Relaxed structures from a DFT study of these cases:
- interstitial H in NbB2 (P6/mmm)
- a neutral B vacancy in NbB2 (P6/mmm)
- H trapped at a vacancy of B in NbB2 (P6/mmm)
- a neutral Nb vacancy in NbB2 (P6/mmm)
- H trapped at a vacancy of Nb in NbB2 (P6/mmm)
- H migration by the interstitial mechanism in NbB2 (P6/mmm)

They can include metastable forms, forms that only their symmetry keeps from distorting, and reference structures, such as a clean host or a free molecule. Many lattices were held, and may come from another functional. Learned potentials proposed many of the starting structures, and made any amorphous part.

A supercell (127 B, 1 H and 64 Nb atoms), relaxed in r2SCAN:
192
Lattice="6.2285 -10.788 0 -6.2285 -10.788 0 0 0 -13.3528" pbc="T T T"
Nb -1.557 -8.092 -13.35
Nb 1.557 -8.092 -13.35
B 0 -19.79 -11.699
B 0 -17.981 -11.685
B -1.556 -17.082 -11.685
B 1.555 -17.082 -11.685
B -1.558 -15.283 -11.685
B 1.557 -15.283 -11.685
B -3.124 -14.379 -11.697
B 0 -14.386 -11.685
B 3.123 -14.379 -11.698
B -3.119 -12.585 -11.69
B 0 -12.587 -11.684
B 3.118 -12.585 -11.69
B -4.678 -11.691 -11.699
B -1.559 -11.688 -11.685
B 1.558 -11.688 -11.685
B 4.678 -11.69 -11.699
B -4.674 -9.893 -11.691
B -1.556 -9.889 -11.682
B 1.556 -9.889 -11.682
B 4.673 -9.893 -11.691
B -3.116 -8.992 -11.687
B 0 -8.991 -11.682
B 3.115 -8.992 -11.687
B -3.115 -7.192 -11.685
B 0 -7.193 -11.682
B 3.114 -7.192 -11.685
B -1.557 -6.292 -11.686
B 1.556 -6.292 -11.686
B -1.555 -4.491 -11.691
B 1.554 -4.491 -11.691
B 0 -3.59 -11.699
B 0 -1.798 -11.661
Nb 0 -16.182 -10.009
Nb -1.56 -13.485 -10.019
Nb 1.559 -13.485 -10.019
Nb -3.115 -10.788 -10.019
Nb 0 -10.79 -10.014
Nb 3.115 -10.788 -10.019
Nb -4.672 -8.093 -10.019
Nb -1.559 -8.091 -10.017
Nb 1.559 -8.091 -10.017
Nb 4.671 -8.093 -10.019
Nb -3.114 -5.392 -10.02
Nb 0 -5.393 -10.017
Nb 3.113 -5.392 -10.02
Nb -1.556 -2.697 -10.004
Nb 1.556 -2.697 -10.003
Nb 0 0.001 -10.002
B 0 -19.779 -8.342
B 0 -17.981 -8.345
B -1.558 -17.083 -8.344
B 1.558 -17.083 -8.344
B -1.558 -15.282 -8.345
B 1.558 -15.282 -8.345
B -3.114 -14.385 -8.342
B 0 -14.385 -8.345
B 3.114 -14.385 -8.342
B -3.115 -12.585 -8.343
B 0 -12.587 -8.345
B 3.114 -12.585 -8.343
B -4.671 -11.687 -8.343
B -1.559 -11.689 -8.346
B 1.559 -11.689 -8.346
B 4.671 -11.687 -8.343
B -4.671 -9.889 -8.343
B -1.558 -9.889 -8.346
B 1.558 -9.889 -8.346
B 4.67 -9.889 -8.343
B -3.116 -8.991 -8.345
B 0 -8.99 -8.347
B 3.116 -8.991 -8.345
B -3.116 -7.19 -8.346
B 0 -7.19 -8.347
B 3.116 -7.19 -8.346
B -1.558 -6.292 -8.345
B 1.557 -6.292 -8.345
B -1.557 -4.496 -8.344
B 1.557 -4.496 -8.344
B 0 -3.597 -8.342
B 0 -1.798 -8.337
Nb 0 -16.183 -6.683
Nb -1.558 -13.485 -6.671
Nb 1.557 -13.485 -6.671
Nb -3.115 -10.788 -6.669
Nb 0 -10.789 -6.68
Nb 3.115 -10.788 -6.669
Nb -4.67 -8.092 -6.671
Nb -1.559 -8.091 -6.677
Nb 1.558 -8.091 -6.677
Nb 4.67 -8.092 -6.671
Nb -3.114 -5.394 -6.67
Nb 0 -5.395 -6.669
Nb 3.114 -5.394 -6.67
Nb -1.556 -2.697 -6.675
Nb 1.555 -2.697 -6.675
Nb 0 0 -6.674
B 0 -19.791 -4.989
B 0 -17.982 -5.003
B -1.556 -17.081 -5.004
B 1.556 -17.081 -5.004
B -1.559 -15.282 -5.003
B 1.558 -15.282 -5.003
B -3.124 -14.379 -4.989
B 0 -14.385 -5.005
B 3.123 -14.378 -4.989
B -3.117 -12.583 -5
B 0 -12.587 -5.007
B 3.116 -12.583 -5
B -4.673 -11.688 -4.993
B -1.556 -11.687 -5.009
B 1.556 -11.687 -5.008
B 4.673 -11.688 -4.993
B -4.671 -9.893 -5
B -1.554 -9.888 -5.012
B 1.554 -9.888 -5.012
B 4.67 -9.893 -5
B -3.114 -8.991 -5.007
B 0 -8.991 -5.013
B 3.113 -8.991 -5.007
B -3.115 -7.192 -5.007
B 0 -7.195 -5.013
B 3.114 -7.192 -5.007
B -1.557 -6.294 -5.007
B 1.557 -6.294 -5.007
B -1.554 -4.494 -5
B 1.553 -4.495 -5
B 0 -3.594 -4.992
B 0 -1.799 -4.962
Nb 0 -16.182 -3.333
Nb -1.553 -13.484 -3.336
Nb 1.552 -13.484 -3.336
Nb -3.105 -10.783 -3.342
Nb 0 -10.788 -3.341
Nb 3.104 -10.783 -3.342
Nb -4.668 -8.088 -3.336
Nb -1.556 -8.092 -3.344
Nb 1.555 -8.091 -3.344
Nb 4.668 -8.089 -3.336
Nb -3.116 -5.399 -3.337
Nb 0 -5.406 -3.341
Nb 3.115 -5.399 -3.337
Nb -1.557 -2.697 -3.315
Nb 1.556 -2.698 -3.316
Nb 0 -0.004 -3.312
B 0 -19.78 -1.671
B 0 -17.982 -1.67
B -1.558 -17.081 -1.669
B 1.558 -17.081 -1.669
B -1.56 -15.282 -1.669
B 1.559 -15.283 -1.669
B -3.116 -14.383 -1.67
B 0 -14.384 -1.669
B 3.115 -14.383 -1.67
B -3.114 -12.581 -1.673
B 0 -12.586 -1.671
B 3.113 -12.581 -1.673
B -4.636 -11.667 -1.701
B -1.551 -11.687 -1.67
B 1.551 -11.687 -1.67
B 4.635 -11.667 -1.701
B -4.666 -9.892 -1.674
B -1.557 -9.888 -1.67
B 1.556 -9.888 -1.67
B 4.665 -9.892 -1.673
B -3.111 -8.985 -1.671
B 0 -8.991 -1.67
B 3.11 -8.985 -1.671
B -3.113 -7.193 -1.671
B 0 -7.194 -1.67
B 3.112 -7.193 -1.671
B -1.56 -6.3 -1.67
B 1.56 -6.3 -1.67
B -1.552 -4.499 -1.672
B 1.551 -4.499 -1.672
B 0 -3.638 -1.701
H 0 -1.8 -0.807
Nb 0 -16.183 -0.005
Nb -1.553 -13.483 -0.001
Nb 1.552 -13.483 -0.001
Nb -3.112 -10.787 -0.006
Nb 0 -10.788 0
Nb 3.111 -10.787 -0.005
Nb -4.667 -8.088 -0.004
Nb 4.667 -8.089 -0.004
Nb -3.115 -5.399 0.001
Nb 0 -5.399 -0.005
Nb 3.114 -5.399 0.001
Nb -1.546 -2.69 -0.037
Nb 1.545 -2.691 -0.036
Nb -0.001 -0.015 -0.041

A supercell (128 B, 1 H and 63 Nb atoms), relaxed in r2SCAN:
192
Lattice="6.2285 -10.788 0 -6.2285 -10.788 0 0 0 -13.3528" pbc="T T T"
H -4.989 -11.511 -13.028
B -0.001 -19.808 -11.732
B -0.001 -17.992 -11.686
B -1.555 -17.084 -11.68
B 1.554 -17.082 -11.68
B -1.558 -15.284 -11.685
B 1.557 -15.283 -11.684
B -3.113 -14.385 -11.681
B -0.001 -14.385 -11.683
B 3.112 -14.382 -11.679
B -3.119 -12.583 -11.682
B 0 -12.586 -11.683
B 3.123 -12.58 -11.685
B -4.714 -11.661 -11.723
B -1.557 -11.684 -11.682
B 1.559 -11.686 -11.68
B 4.696 -11.67 -11.73
B -4.694 -9.864 -11.678
B -1.557 -9.89 -11.681
B 1.56 -9.891 -11.681
B 4.702 -9.907 -11.733
B -3.123 -8.989 -11.684
B 0.001 -8.99 -11.682
B 3.128 -8.999 -11.686
B -3.114 -7.191 -11.679
B -0.001 -7.192 -11.685
B 3.115 -7.196 -11.68
B -1.559 -6.293 -11.684
B 1.558 -6.294 -11.685
B -1.559 -4.495 -11.679
B 1.556 -4.495 -11.681
B -0.005 -3.589 -11.686
B -0.035 -1.791 -11.678
Nb 1.559 -18.871 -10.006
Nb -0.001 -16.19 -10.016
Nb 3.112 -16.181 -10.01
Nb -1.567 -13.48 -10.016
Nb 1.56 -13.483 -10.014
Nb 4.663 -13.49 -10.005
Nb -3.11 -10.783 -10.014
Nb -0.001 -10.787 -10.008
Nb 3.108 -10.787 -10.011
Nb 6.225 -10.787 -10.021
Nb -1.562 -8.091 -10.016
Nb 1.562 -8.093 -10.018
Nb 4.667 -8.089 -10.012
Nb -0.001 -5.386 -10.019
Nb 3.113 -5.394 -10.013
Nb 1.555 -2.699 -10.018
B -3.117 -12.584 -8.35
B -4.673 -11.686 -8.351
B -0.001 -19.777 -8.346
B -0.002 -17.979 -8.348
B -1.559 -17.082 -8.346
B 1.555 -17.079 -8.341
B -1.559 -15.282 -8.348
B 1.555 -15.282 -8.344
B -3.116 -14.384 -8.346
B -0.003 -14.384 -8.345
B 3.111 -14.385 -8.342
B -0.001 -12.584 -8.346
B 3.112 -12.586 -8.347
B -1.559 -11.688 -8.346
B 1.556 -11.688 -8.346
B 4.67 -11.686 -8.348
B -4.673 -9.888 -8.346
B -1.559 -9.889 -8.347
B 1.557 -9.888 -8.345
B 4.67 -9.889 -8.348
B -3.116 -8.99 -8.348
B -0.001 -8.991 -8.346
B 3.114 -8.99 -8.349
B -3.115 -7.19 -8.344
B -0.001 -7.191 -8.346
B 3.114 -7.192 -8.346
B -1.558 -6.293 -8.346
B 1.557 -6.293 -8.347
B -1.559 -4.495 -8.345
B 1.556 -4.492 -8.348
B -0.001 -3.595 -8.35
B -0.001 -1.798 -8.345
Nb -1.558 -18.876 -6.675
Nb 1.555 -18.876 -6.678
Nb -0.002 -16.182 -6.675
Nb 3.113 -16.181 -6.676
Nb -1.559 -13.485 -6.676
Nb 1.556 -13.485 -6.674
Nb -3.116 -10.787 -6.676
Nb 0 -10.788 -6.677
Nb 3.115 -10.788 -6.676
Nb -1.558 -8.091 -6.676
Nb 1.557 -8.091 -6.675
Nb -0.001 -5.392 -6.675
Nb 3.114 -5.394 -6.677
Nb -1.558 -2.7 -6.677
Nb 1.555 -2.701 -6.677
Nb -0.001 0 -6.674
B -0.001 -19.776 -5.005
B -0.001 -17.98 -5.001
B -1.558 -17.082 -5.005
B 1.556 -17.081 -5.005
B -1.559 -15.283 -5.005
B 1.557 -15.282 -5.004
B -3.115 -14.386 -5.007
B -0.002 -14.384 -5.006
B 3.114 -14.385 -5.005
B -3.115 -12.586 -5.004
B 0 -12.585 -5.006
B 3.114 -12.586 -5.002
B -4.672 -11.687 -5.006
B -1.557 -11.688 -5.007
B 1.557 -11.688 -5.006
B 4.67 -11.687 -5.004
B -4.672 -9.889 -5.004
B -1.557 -9.888 -5.008
B 1.557 -9.889 -5.006
B 4.67 -9.889 -5.004
B -3.115 -8.989 -5.004
B 0 -8.992 -5.007
B 3.114 -8.99 -5.003
B -3.116 -7.191 -5.007
B 0 -7.191 -5.008
B 3.115 -7.192 -5.006
B -1.558 -6.294 -5.003
B 1.557 -6.294 -5.005
B -1.558 -4.494 -5.006
B 1.557 -4.495 -5.008
B -0.001 -3.596 -5.002
B -0.001 -1.799 -5.005
Nb -0.001 -16.191 -3.333
Nb -1.562 -13.484 -3.337
Nb 1.562 -13.483 -3.335
Nb 4.669 -13.487 -3.339
Nb -3.108 -10.786 -3.348
Nb 0 -10.789 -3.343
Nb 3.11 -10.788 -3.341
Nb 6.226 -10.788 -3.337
Nb -4.67 -8.089 -3.339
Nb -1.562 -8.093 -3.336
Nb 1.562 -8.094 -3.335
Nb 4.669 -8.091 -3.34
Nb -3.115 -5.394 -3.338
Nb 0 -5.385 -3.334
Nb 3.114 -5.395 -3.337
Nb 1.559 -2.701 -3.346
B 0 -17.996 -1.664
B -1.554 -17.086 -1.672
B 1.555 -17.084 -1.673
B -1.558 -15.284 -1.667
B 1.557 -15.283 -1.667
B -3.115 -14.382 -1.675
B 0 -14.385 -1.669
B 3.113 -14.381 -1.672
B -3.126 -12.579 -1.671
B 0 -12.586 -1.67
B 3.127 -12.579 -1.666
B -4.697 -11.671 -1.666
B -1.559 -11.685 -1.674
B 1.561 -11.686 -1.672
B -1.558 -9.89 -1.672
B 1.562 -9.891 -1.672
B -3.124 -8.995 -1.671
B 0.002 -8.99 -1.672
B 3.129 -8.999 -1.665
B -3.114 -7.195 -1.674
B 0.001 -7.192 -1.669
B 3.116 -7.197 -1.673
B -1.558 -6.293 -1.668
B 1.559 -6.295 -1.67
B -1.556 -4.493 -1.673
B 1.555 -4.494 -1.672
B -0.001 -3.585 -1.669
B 0.001 -19.814 -1.62
B 4.702 -11.671 -1.621
B -4.697 -9.901 -1.635
B 4.704 -9.909 -1.621
B -0.004 -1.771 -1.634
Nb 0 -16.184 0
Nb -1.557 -13.485 -0.002
Nb 1.556 -13.485 0.001
Nb 4.674 -13.472 0
Nb -3.123 -10.782 -0.009
Nb 0.007 -10.789 -0.002
Nb 3.131 -10.79 0.001
Nb -4.675 -8.103 0
Nb -1.559 -8.093 -0.001
Nb 1.56 -8.093 0.001
Nb 4.678 -8.107 0
Nb -3.115 -5.394 -0.001
Nb 0 -5.39 -0.001
Nb 3.117 -5.399 -0.002
Nb 1.55 -2.689 -0.007

A supercell (128 B, 1 H and 63 Nb atoms), relaxed in r2SCAN:
192
Lattice="6.2285 -10.788 0 -6.2285 -10.788 0 0 0 -13.3528" pbc="T T T"
H -5.586 -9.69 -12.731
B -0.039 -19.809 -11.7
B 0.001 -17.998 -11.699
B -1.558 -17.086 -11.68
B 1.559 -17.082 -11.688
B -1.558 -15.284 -11.685
B 1.558 -15.283 -11.687
B -3.113 -14.382 -11.678
B 0 -14.385 -11.684
B 3.115 -14.38 -11.68
B -3.122 -12.582 -11.684
B 0.001 -12.586 -11.682
B 3.126 -12.578 -11.685
B -4.692 -11.689 -11.711
B -1.558 -11.687 -11.677
B 1.56 -11.685 -11.68
B 4.701 -11.668 -11.731
B -4.68 -9.939 -11.699
B -1.562 -9.893 -11.68
B 1.557 -9.89 -11.679
B 4.68 -9.908 -11.713
B -3.13 -8.998 -11.697
B -0.002 -8.99 -11.682
B 3.12 -8.995 -11.684
B -3.115 -7.191 -11.687
B -0.002 -7.191 -11.685
B 3.112 -7.194 -11.676
B -1.558 -6.292 -11.686
B 1.556 -6.292 -11.684
B -1.556 -4.49 -11.681
B 1.555 -4.491 -11.68
B 0 -3.58 -11.686
B 0 -1.762 -11.732
Nb 0 -16.198 -10.024
Nb -1.56 -13.488 -10.013
Nb 1.561 -13.485 -10.017
Nb 4.666 -13.49 -10.011
Nb -3.092 -10.8 -9.984
Nb 0.001 -10.789 -10.008
Nb 3.11 -10.789 -10.008
Nb -4.68 -8.108 -10.044
Nb -1.568 -8.096 -10.021
Nb 1.557 -8.093 -10.014
Nb 4.651 -8.079 -9.987
Nb -3.119 -5.401 -10.014
Nb -0.001 -5.385 -10.02
Nb 3.112 -5.393 -10.012
Nb 1.558 -2.699 -10.01
Nb -0.005 -0.008 -10.005
B 0 -17.982 -8.351
B -3.118 -8.992 -8.351
B -0.002 -19.779 -8.346
B -1.558 -17.08 -8.341
B 1.555 -17.085 -8.349
B -1.557 -15.284 -8.347
B 1.557 -15.285 -8.348
B -3.116 -14.387 -8.344
B 0 -14.389 -8.346
B 3.114 -14.386 -8.347
B -3.115 -12.591 -8.342
B 0 -12.588 -8.344
B 3.114 -12.588 -8.347
B -4.673 -11.69 -8.343
B -1.557 -11.69 -8.344
B 1.556 -11.69 -8.344
B 4.669 -11.689 -8.344
B -4.672 -9.891 -8.347
B -1.556 -9.887 -8.341
B 1.555 -9.89 -8.345
B 4.669 -9.89 -8.344
B -0.002 -8.991 -8.346
B 3.111 -8.992 -8.343
B -3.117 -7.194 -8.347
B -0.004 -7.193 -8.347
B 3.113 -7.191 -8.344
B -1.56 -6.295 -8.349
B 1.554 -6.294 -8.346
B -1.559 -4.495 -8.346
B 1.555 -4.495 -8.345
B -0.001 -3.598 -8.348
B -0.001 -1.801 -8.343
Nb -1.557 -18.877 -6.678
Nb 1.556 -18.875 -6.678
Nb -0.002 -16.184 -6.672
Nb -1.556 -13.487 -6.676
Nb 1.557 -13.488 -6.674
Nb -3.117 -10.789 -6.678
Nb -0.001 -10.79 -6.675
Nb 3.114 -10.789 -6.674
Nb -1.558 -8.091 -6.674
Nb 1.556 -8.09 -6.677
Nb -3.114 -5.394 -6.677
Nb -0.003 -5.394 -6.674
Nb 3.112 -5.395 -6.674
Nb -1.556 -2.7 -6.674
Nb 1.555 -2.703 -6.674
Nb 0 0 -6.672
B -0.001 -19.776 -5.005
B -0.001 -17.98 -5.002
B -1.558 -17.082 -5.006
B 1.557 -17.081 -5.007
B -1.558 -15.282 -5.004
B 1.559 -15.282 -5.005
B -3.115 -14.384 -5.006
B 0 -14.384 -5.007
B 3.115 -14.383 -5.005
B -3.114 -12.585 -5.002
B 0 -12.585 -5.006
B 3.115 -12.586 -5.002
B -4.671 -11.686 -5.002
B -1.558 -11.688 -5.006
B 1.558 -11.688 -5.004
B 4.671 -11.686 -5.002
B -4.671 -9.889 -5.003
B -1.558 -9.889 -5.006
B 1.557 -9.888 -5.006
B 4.671 -9.888 -5.002
B -3.115 -8.99 -5.004
B 0 -8.991 -5.005
B 3.114 -8.989 -5.003
B -3.115 -7.19 -5.007
B -0.001 -7.191 -5.007
B 3.114 -7.191 -5.006
B -1.558 -6.292 -5.005
B 1.557 -6.293 -5.004
B -1.558 -4.493 -5.004
B 1.556 -4.493 -5.005
B -0.001 -3.596 -5
B 0 -1.799 -5.004
Nb -0.001 -16.187 -3.338
Nb 3.113 -16.181 -3.334
Nb -4.668 -13.484 -3.339
Nb -1.562 -13.482 -3.336
Nb 1.563 -13.481 -3.336
Nb 4.67 -13.483 -3.338
Nb -3.108 -10.787 -3.338
Nb 0.001 -10.787 -3.344
Nb 3.11 -10.787 -3.34
Nb 6.228 -10.787 -3.337
Nb -4.669 -8.088 -3.347
Nb -1.56 -8.091 -3.339
Nb 1.562 -8.092 -3.337
Nb 4.668 -8.087 -3.337
Nb 0 -5.383 -3.335
Nb 3.114 -5.392 -3.339
B -0.002 -17.988 -1.675
B -1.557 -17.079 -1.676
B 1.557 -17.08 -1.676
B -1.558 -15.281 -1.669
B 1.559 -15.28 -1.67
B -3.114 -14.379 -1.673
B 0.001 -14.383 -1.668
B 3.117 -14.376 -1.673
B -3.126 -12.578 -1.668
B 0.001 -12.585 -1.67
B 3.128 -12.575 -1.665
B -1.557 -11.686 -1.674
B 1.561 -11.684 -1.671
B -1.556 -9.89 -1.675
B 1.56 -9.889 -1.672
B -3.12 -8.995 -1.677
B 0.001 -8.988 -1.671
B 3.125 -8.996 -1.668
B -3.113 -7.191 -1.677
B 0 -7.189 -1.669
B 3.111 -7.191 -1.675
B -1.556 -6.288 -1.669
B 1.557 -6.29 -1.667
B -1.553 -4.486 -1.673
B 1.555 -4.489 -1.672
B 0.002 -3.576 -1.664
B -0.002 -19.802 -1.641
B -4.7 -11.664 -1.619
B 4.704 -11.664 -1.62
B -4.692 -9.902 -1.642
B 4.704 -9.903 -1.619
B 0.002 -1.758 -1.619
Nb -0.001 -16.185 -0.001
Nb -4.675 -13.469 0.001
Nb -1.558 -13.483 0
Nb 1.56 -13.482 0.001
Nb 4.679 -13.465 0.001
Nb -3.112 -10.794 -0.011
Nb 0 -10.786 0.001
Nb 3.129 -10.786 0.001
Nb -4.663 -8.084 -0.034
Nb -1.56 -8.092 -0.002
Nb 1.558 -8.09 0
Nb 4.661 -8.094 -0.01
Nb -3.108 -5.381 -0.007
Nb 0 -5.388 0.001
Nb 3.114 -5.392 -0.001
